DFT results

## rhombohedral Lu2AsBi [R-3m, no. 166]
PBE+D3 results
lowest zone-center optical phonon frequency (negative if imaginary): 78.40 cm^-1

## monoclinic Al3Ga3N5As [Cm, no. 8]
PET-OMat-S (machine-learned potential) results
lowest zone-center optical phonon frequency (negative if imaginary): 89.42 cm^-1

## fluorite-type CoSi2 [Fm-3m, no. 225], -3% (001) biaxial strain, out-of-plane dimension fixed
SevenNet-0 (machine-learned potential) results
lowest zone-center optical phonon frequency (negative if imaginary): 273.2 cm^-1

## orthorhombic B4N3P [Pmm2, no. 25]
GGA-PBEsol results
lowest zone-center optical phonon frequency (negative if imaginary): 322.4 cm^-1